monoclinic HfO2 (P21/c, No. 14), complex of S on the O site and Mg on the Hf site (SO–MgHf), charge +2, on the O site with 3 Hf at 2.04 to 2.14 Å, atom: S with 2 O at 1.57 to 1.62 Å, 1 Mg at 2.34 Å and 2 Hf at 2.64 to 3.31 Å, part of the defect; PBEsol ΔSCF on r²SCAN geometries (remark: such values missed their lab check, which had only other elements); S 2p XPS chemical shift vs. S on the O site (q = 0): 5.20 eV